Calculated properties

At the r2SCAN ΔSCF level, a Zr atom (bonded to 5 O at 2.05 to 2.18 Å and 1 N at 2.72 Å; 2.4 Å from the defect's centre; 2.7 Å into the amorphous ZrO2 from the electrode's outer plane) at an O vacancy (1.9 Å into the amorphous ZrO2 from the electrode's outer plane) in a stack of TiN(001)/amorphous ZrO2/TiN(001) with an excess of 5.2 O atoms nm⁻² (remark: atoms' shifts narrowly missed their lab check; one small model of the interface; a lower structure may be missing; a final state screened by an electron from the metal, up to 1 eV under the poorly screened one; the oxide's binding energies are probably too high) shows a ΔEB(Zr 3d) relative to ZrF4 vapor (solid referred to the Fermi level, vapor to the vacuum level) of -9.42 eV.